Relaxed structures from a DFT study of Ge on C's site at the 30° Shockley partial in C (Fd-3m)

They can include metastable forms and reference structures, such as a clean host or a free molecule. Learned potentials proposed many of the starting structures, and made any amorphous part.

The defect in the dipole's cell (C575Ge), relaxed in r2SCAN:
576
Lattice="13.4648 -12.3769 0.6472 12.7765 12.3769 -0.4994 0 0 10.0687" pbc="T T T"
C 7.857 5.916 -0.175
C 10.813 3.851 -0.056
C 16.617 4.386 -0.075
C 12.257 5.908 -0.053
C 16.608 5.917 -0.086
C 9.331 6.425 -0.107
C 18.052 6.44 -0.127
C 9.346 7.973 -0.087
C 9.401 1.783 -0.023
C 13.77 1.8 0.013
C 10.847 2.31 -0.017
C 15.205 2.321 -0.009
C 15.177 3.861 -0.043
C 12.266 4.367 -0.044
C 13.711 6.421 -0.049
C 13.722 7.961 -0.034
C 10.823 8.481 -0.039
C 15.172 8.471 -0.044
C 10.87 10.024 0.012
C 15.197 10.011 -0.008
C 12.342 10.543 0.035
C 8.116 -0.291 0.133
C 12.392 -0.262 0.086
C 9.507 0.238 0.076
C 13.822 0.256 0.068
C 8.142 -1.852 0.206
C 16.821 -1.801 0.18
C 18.373 -4.372 0.311
C 6.736 -3.938 0.312
C 6.735 -2.453 0.303
C 5.279 -4.424 0.374
C 19.85 -3.839 0.383
C 19.837 -2.272 0.366
C 3.854 -1.858 0.467
C 21.377 -1.779 0.597
C 3.889 -0.28 0.56
C 2.51 0.251 0.623
C 2.633 1.816 0.742
C 25.9 -0.264 0.769
C 24.49 0.265 0.806
C 4.132 2.317 0.804
C 21.515 -0.224 0.853
C 4.162 3.862 0.864
C 21.671 2.389 0.989
C 21.684 3.916 1.007
C 5.644 4.357 0.979
C 7.121 6.442 1.047
C 20.226 1.917 1.112
C 8.607 3.842 1.14
C 18.779 4.435 1.12
C 18.777 5.946 1.113
C 6.027 -0.435 1.201
C 7.183 1.745 1.155
C 8.638 2.295 1.188
C 17.367 2.344 1.207
C 13.001 3.854 1.225
C 17.345 3.885 1.174
C 10.071 4.363 1.18
C 14.447 4.371 1.215
C 10.064 5.909 1.169
C 14.437 5.908 1.205
C 11.528 6.422 1.2
C 15.884 6.424 1.186
C 11.542 7.965 1.218
C 15.89 7.956 1.195
C 13.005 8.478 1.235
C 14.56 -0.258 1.342
C 18.876 -0.213 1.324
C 11.653 0.252 1.335
C 15.98 0.263 1.32
C 11.591 1.795 1.267
C 15.938 1.812 1.253
C 13.033 2.313 1.259
C 13.044 10.021 1.278
C 14.499 10.537 1.28
C 11.76 -10.541 1.384
C 13.213 -10.026 1.386
C 13.243 -8.484 1.429
C 14.704 -7.975 1.447
C 13.23 -3.861 1.443
C 13.194 -2.32 1.41
C 10.286 -1.814 1.418
C 14.632 -1.803 1.404
C 10.225 -0.271 1.361
C 7.347 0.204 1.351
C 20.206 0.436 1.438
C 10.353 -7.957 1.469
C 10.354 -6.424 1.48
C 14.712 -6.431 1.466
C 11.8 -5.912 1.46
C 16.175 -5.922 1.498
C 11.786 -4.375 1.452
C 16.163 -4.375 1.489
C 8.886 -3.879 1.496
C 17.626 -3.855 1.529
C 8.86 -2.343 1.464
C 17.589 -2.307 1.484
C 6.01 -1.907 1.55
C 19.049 -1.757 1.517
C 19.117 -6.455 1.621
C 7.455 -5.928 1.562
C 7.45 -4.411 1.557
C 20.595 -4.37 1.689
C 4.557 -3.912 1.657
C 4.574 -2.39 1.672
C 22.08 -3.874 1.8
C 4.741 0.214 1.794
C 22.112 -2.326 1.856
C 23.619 -1.823 1.919
C 1.794 -0.271 1.864
C 0.38 0.258 1.9
C 23.749 -0.257 2.035
C 22.361 0.274 2.092
C 4.867 1.766 2.059
C 22.392 1.855 2.191
C 6.386 2.248 2.304
C 6.385 3.823 2.287
C 20.959 4.427 2.291
C 7.857 5.917 2.342
C 19.503 2.455 2.362
C 19.5 3.945 2.355
C 7.859 4.354 2.358
C 16.618 4.385 2.443
C 16.609 5.918 2.432
C 9.329 6.428 2.408
C 18.054 6.442 2.391
C 9.342 7.981 2.426
C 18.116 0.286 2.54
C 9.392 1.782 2.497
C 13.772 1.8 2.53
C 18.092 1.85 2.462
C 10.843 2.307 2.502
C 15.207 2.322 2.508
C 10.811 3.85 2.461
C 15.178 3.862 2.474
C 12.266 4.366 2.474
C 12.257 5.907 2.464
C 13.712 6.422 2.468
C 13.724 7.962 2.482
C 10.819 8.485 2.476
C 15.177 8.474 2.473
C 10.858 10.028 2.525
C 15.211 10.015 2.507
C 13.92 -10.55 2.63
C 12.397 -0.261 2.603
C 16.719 -0.244 2.595
C 9.466 0.24 2.607
C 13.825 0.256 2.585
C 12.332 10.544 2.551
C 11.053 -10.015 2.668
C 15.39 -10.035 2.655
C 11.072 -8.475 2.706
C 15.426 -8.492 2.706
C 12.523 -7.966 2.698
C 12.528 -6.426 2.714
C 13.982 -5.915 2.719
C 9.616 -4.385 2.742
C 13.968 -4.374 2.711
C 11.055 -3.864 2.71
C 15.421 -3.86 2.724
C 11.022 -2.325 2.679
C 15.382 -2.318 2.686
C 8.118 -1.833 2.728
C 12.455 -1.806 2.656
C 16.828 -1.791 2.694
C 8.024 -0.3 2.662
C 16.9 -7.989 2.756
C 8.183 -6.433 2.794
C 16.911 -6.438 2.775
C 9.628 -5.916 2.752
C 18.382 -5.927 2.842
C 18.379 -4.364 2.827
C 6.716 -3.895 2.834
C 6.702 -2.351 2.824
C 5.276 -4.413 2.893
C 19.857 -3.836 2.896
C 19.859 -2.267 2.876
C 3.889 -1.857 2.982
C 21.399 -1.783 3.106
C 3.995 -0.3 3.064
C 2.56 0.246 3.122
C 20.269 0.431 3.178
C 25.88 -0.264 3.286
C 21.588 -0.226 3.307
C 24.461 0.265 3.32
C 2.645 1.811 3.253
C 4.137 2.31 3.317
C 4.165 3.86 3.378
C 20.256 1.906 3.536
C 21.68 2.395 3.487
C 21.687 3.916 3.518
C 5.646 4.357 3.494
C 18.784 4.421 3.635
C 18.779 5.939 3.629
C 7.121 6.444 3.563
C 7.161 1.738 3.682
C 8.631 2.289 3.707
C 17.369 2.343 3.725
C 8.603 3.84 3.658
C 13.001 3.854 3.742
C 17.347 3.882 3.693
C 10.069 4.362 3.696
C 14.447 4.371 3.732
C 10.063 5.909 3.685
C 14.437 5.908 3.722
C 11.528 6.422 3.716
C 15.883 6.423 3.703
C 11.542 7.965 3.733
C 15.888 7.954 3.713
C 13.006 8.478 3.75
C 18.962 -0.206 3.765
C 11.656 0.251 3.844
C 15.99 0.265 3.833
C 11.592 1.795 3.783
C 15.942 1.812 3.771
C 13.033 2.314 3.776
C 13.044 10.021 3.789
C 14.502 10.537 3.79
C 11.752 -10.542 3.901
C 13.21 -10.027 3.904
C 13.241 -8.484 3.946
C 13.195 -2.319 3.927
C 10.287 -1.815 3.93
C 14.635 -1.802 3.92
C 10.231 -0.27 3.869
C 14.564 -0.257 3.858
C 7.271 0.203 3.936
C 10.354 -7.956 3.984
C 14.703 -7.974 3.964
C 10.355 -6.425 3.996
C 14.712 -6.43 3.983
C 11.801 -5.912 3.977
C 16.177 -5.919 4.014
C 11.787 -4.375 3.969
C 16.167 -4.371 4.004
C 8.886 -3.881 4.007
C 13.231 -3.86 3.959
C 17.633 -3.847 4.044
C 8.861 -2.344 3.976
C 17.602 -2.296 3.995
C 19.076 -1.744 4.019
C 19.118 -6.453 4.137
C 7.456 -5.932 4.068
C 7.45 -4.414 4.063
C 20.595 -4.366 4.205
C 4.553 -3.915 4.179
C 4.564 -2.397 4.208
C 5.984 -1.903 4.161
C 22.079 -3.871 4.318
C 22.112 -2.322 4.376
C 23.611 -1.82 4.439
C 1.804 -0.272 4.366
C 4.662 0.221 4.377
C 0.388 0.258 4.4
C 5.972 -0.432 4.525
C 23.712 -0.254 4.559
C 22.279 0.288 4.609
C 4.846 1.776 4.588
C 22.364 1.851 4.708
C 6.379 2.259 4.824
C 6.382 3.827 4.805
C 20.961 4.419 4.805
C 19.532 2.369 4.865
C 19.517 3.907 4.86
C 7.858 4.355 4.875
C 7.857 5.917 4.858
C 16.609 5.916 4.948
C 9.33 6.426 4.923
C 18.053 6.44 4.904
C 9.346 7.975 4.94
C 18.187 0.294 5.03
C 9.401 1.783 5.011
C 13.771 1.8 5.046
C 18.113 1.835 4.97
C 10.846 2.31 5.018
C 15.207 2.321 5.023
C 10.812 3.851 4.978
C 15.178 3.861 4.991
C 12.266 4.367 4.99
C 16.618 4.384 4.958
C 12.257 5.908 4.981
C 13.711 6.421 4.985
C 13.721 7.961 4.999
C 10.823 8.483 4.99
C 15.171 8.472 4.99
C 10.868 10.025 5.037
C 15.196 10.011 5.026
C 13.923 -10.55 5.142
C 12.392 -0.262 5.119
C 16.75 -0.244 5.089
C 9.506 0.238 5.111
C 13.823 0.256 5.099
C 12.34 10.544 5.062
C 11.042 -10.02 5.186
C 15.393 -10.036 5.169
C 11.068 -8.478 5.223
C 15.427 -8.493 5.22
C 12.521 -7.968 5.215
C 12.527 -6.427 5.231
C 13.982 -5.915 5.235
C 13.969 -4.374 5.227
C 11.053 -3.864 5.227
C 15.423 -3.858 5.239
C 11.02 -2.324 5.195
C 15.385 -2.315 5.199
C 8.141 -1.852 5.24
C 12.454 -1.806 5.172
C 16.835 -1.788 5.203
C 8.116 -0.291 5.168
C 16.901 -7.99 5.271
C 8.181 -6.433 5.31
C 16.911 -6.438 5.291
C 9.627 -5.916 5.268
C 9.614 -4.384 5.259
C 18.379 -4.363 5.343
C 6.736 -3.938 5.345
C 6.735 -2.453 5.337
C 18.382 -5.926 5.358
C 5.279 -4.424 5.407
C 19.855 -3.832 5.413
C 19.856 -2.258 5.395
C 3.854 -1.858 5.502
C 21.386 -1.78 5.631
C 3.889 -0.28 5.593
C 2.51 0.251 5.656
C 25.899 -0.264 5.787
C 24.49 0.265 5.816
C 2.632 1.816 5.775
C 4.132 2.317 5.838
C 21.535 -0.227 5.855
C 4.162 3.863 5.898
C 21.673 2.388 6.017
C 21.685 3.914 6.038
C 5.644 4.358 6.012
C 20.233 1.914 6.117
C 18.783 4.428 6.138
C 18.779 5.942 6.137
C 7.121 6.444 6.08
C 6.027 -0.435 6.236
C 7.183 1.746 6.189
C 8.638 2.295 6.222
C 17.374 2.341 6.237
C 8.607 3.843 6.174
C 17.349 3.882 6.204
C 10.07 4.364 6.214
C 14.448 4.371 6.249
C 10.064 5.911 6.202
C 14.437 5.908 6.239
C 11.528 6.423 6.234
C 15.884 6.424 6.219
C 15.89 7.956 6.228
C 18.884 -0.213 6.312
C 15.992 0.265 6.337
C 20.234 0.424 6.327
C 11.591 1.795 6.301
C 15.944 1.811 6.283
C 13.033 2.313 6.293
C 13.002 3.854 6.259
C 11.542 7.967 6.251
C 13.005 8.479 6.268
C 13.042 10.022 6.31
C 14.498 10.537 6.312
C 11.758 -10.541 6.413
C 13.212 -10.026 6.418
C 13.195 -2.319 6.442
C 14.635 -1.802 6.433
C 10.225 -0.271 6.395
C 14.566 -0.257 6.365
C 7.347 0.204 6.386
C 11.654 0.252 6.368
C 13.242 -8.484 6.462
C 10.353 -7.957 6.502
C 14.704 -7.975 6.48
C 10.354 -6.425 6.513
C 14.712 -6.431 6.499
C 11.801 -5.912 6.494
C 16.175 -5.921 6.531
C 11.787 -4.375 6.485
C 16.164 -4.374 6.521
C 8.886 -3.879 6.529
C 13.231 -3.86 6.475
C 8.86 -2.343 6.498
C 17.59 -2.304 6.511
C 10.286 -1.814 6.452
C 19.047 -1.753 6.538
C 7.456 -5.93 6.592
C 7.45 -4.412 6.589
C 17.627 -3.852 6.56
C 6.01 -1.907 6.584
C 19.118 -6.454 6.655
C 20.596 -4.367 6.721
C 4.557 -3.913 6.691
C 4.574 -2.39 6.706
C 22.087 -3.881 6.829
C 4.74 0.214 6.828
C 22.132 -2.347 6.884
C 23.635 -1.827 6.946
C 1.792 -0.27 6.896
C 0.377 0.259 6.93
C 23.787 -0.257 7.044
C 22.415 0.26 7.101
C 4.866 1.766 7.093
C 22.393 1.855 7.225
C 6.386 2.248 7.338
C 6.385 3.823 7.321
C 20.963 4.435 7.322
C 19.502 2.483 7.391
C 19.495 3.962 7.375
C 7.858 4.354 7.392
C 7.857 5.918 7.376
C 9.33 6.427 7.443
C 18.055 6.439 7.422
C 9.393 1.782 7.531
C 18.092 1.854 7.5
C 10.844 2.308 7.536
C 15.21 2.321 7.54
C 10.811 3.85 7.496
C 15.18 3.861 7.507
C 12.266 4.367 7.508
C 16.62 4.384 7.475
C 12.257 5.908 7.498
C 16.61 5.917 7.465
C 13.712 6.422 7.502
C 9.345 7.977 7.462
C 13.723 7.963 7.516
C 10.821 8.484 7.512
C 15.177 8.474 7.507
C 15.21 10.016 7.541
C 12.4 -0.261 7.635
C 16.702 -0.248 7.616
C 9.467 0.24 7.641
C 13.83 0.256 7.616
C 18.089 0.273 7.565
C 13.774 1.8 7.563
C 10.866 10.029 7.562
C 12.336 10.545 7.586
C 13.919 -10.55 7.663
C 11.053 -10.013 7.703
C 15.389 -10.035 7.688
C 11.074 -8.471 7.74
C 15.425 -8.493 7.739
C 12.524 -7.965 7.731
C 12.528 -6.426 7.747
C 13.967 -4.375 7.744
C 11.056 -3.863 7.744
C 11.024 -2.324 7.712
C 15.378 -2.321 7.716
C 12.457 -1.805 7.689
C 16.819 -1.801 7.723
C 8.024 -0.3 7.696
C 16.899 -7.99 7.789
C 8.185 -6.429 7.826
C 16.909 -6.44 7.809
C 9.63 -5.913 7.785
C 13.981 -5.916 7.752
C 9.617 -4.383 7.775
C 15.418 -3.864 7.756
C 8.119 -1.834 7.762
C 18.381 -5.929 7.875
C 5.276 -4.415 7.926
C 18.374 -4.369 7.86
C 6.716 -3.896 7.867
C 19.854 -3.836 7.93
C 6.702 -2.352 7.858
C 19.843 -2.269 7.916
C 3.888 -1.857 8.016
C 21.469 -1.821 8.148
C 3.994 -0.3 8.098
C 2.557 0.246 8.156
C 21.837 -0.343 8.339
C 25.886 -0.262 8.322
Ge 20.256 0.369 8.254
C 2.644 1.811 8.287
C 24.476 0.267 8.357
C 4.136 2.309 8.351
C 4.165 3.86 8.412
C 21.692 2.442 8.538
C 5.645 4.356 8.528
C 20.245 2.098 8.635
C 21.707 3.946 8.555
C 7.12 6.444 8.598
C 7.161 1.738 8.716
C 8.631 2.289 8.741
C 8.603 3.84 8.692
C 17.346 3.883 8.729
C 10.069 4.362 8.731
C 18.781 4.428 8.673
C 10.063 5.909 8.721
C 18.778 5.942 8.665
C 15.883 6.423 8.737
C 15.888 7.954 8.747
C 11.593 1.795 8.817
C 15.939 1.811 8.807
C 13.034 2.313 8.809
C 17.367 2.343 8.763
C 13.002 3.854 8.776
C 14.448 4.371 8.766
C 14.437 5.908 8.756
C 11.528 6.422 8.751
C 11.543 7.965 8.769
C 13.006 8.478 8.785
C 13.045 10.021 8.826
C 14.502 10.537 8.826
C 11.756 -10.541 8.936
C 13.21 -10.026 8.938
C 10.232 -0.27 8.902
C 14.563 -0.258 8.893
C 18.764 -0.318 8.917
C 11.658 0.252 8.877
C 15.985 0.265 8.871
C 13.241 -8.484 8.981
C 14.702 -7.975 8.998
C 10.363 -7.939 9.02
C 10.361 -6.415 9.031
C 14.71 -6.434 9.017
C 11.804 -5.907 9.012
C 16.17 -5.926 9.049
C 11.788 -4.372 9.003
C 16.157 -4.385 9.039
C 8.887 -3.88 9.041
C 13.231 -3.859 8.994
C 8.862 -2.343 9.01
C 13.195 -2.319 8.961
C 17.571 -2.342 9.037
C 10.288 -1.814 8.964
C 14.634 -1.803 8.954
C 7.271 0.202 8.97
C 7.456 -5.931 9.103
C 7.45 -4.413 9.097
C 17.612 -3.872 9.08
C 19.012 -1.807 9.076
C 19.117 -6.455 9.172
C 20.594 -4.367 9.243
C 4.553 -3.916 9.213
C 4.564 -2.398 9.242
C 5.984 -1.904 9.195
C 22.084 -3.882 9.362
C 22.128 -2.343 9.426
C 1.803 -0.271 9.404
C 4.661 0.22 9.411
C 0.388 0.258 9.44
C 23.627 -1.825 9.488
C 5.972 -0.432 9.559
C 23.748 -0.253 9.628
C 4.845 1.775 9.622
C 22.331 0.28 9.666
C 22.373 1.859 9.745
C 6.382 3.826 9.84
C 20.962 4.432 9.847
C 6.379 2.259 9.859
C 19.516 2.414 9.935
C 19.503 3.935 9.925
C 7.858 4.355 9.91
C 18.103 1.836 10.014
C 18.133 0.278 10.119
C 13.923 -10.55 10.178
C 11.047 -10.016 10.223
C 15.393 -10.037 10.204
C 11.02 -2.324 10.23
C 15.378 -2.321 10.239
C 12.454 -1.805 10.208
C 16.718 -0.248 10.159
C 11.072 -8.473 10.259
C 15.426 -8.494 10.255
C 12.523 -7.966 10.251
C 16.9 -7.992 10.306
C 8.182 -6.426 10.348
C 12.528 -6.426 10.266
C 16.909 -6.441 10.326
C 9.628 -5.912 10.304
C 13.981 -5.916 10.271
C 9.615 -4.382 10.294
C 13.966 -4.375 10.263
C 11.054 -3.862 10.262
C 15.418 -3.864 10.276
C 18.38 -5.931 10.394
